Computed values

Formula  Symmetry  System  Method  Result
Pr7ScNb8O32  C2  -  r2SCAN  ΔH_f -3.4 eV/atom
W5Si3-type Cr5Si3  -  (100)-oriented surface  r2SCAN  work function φ 3.8 eV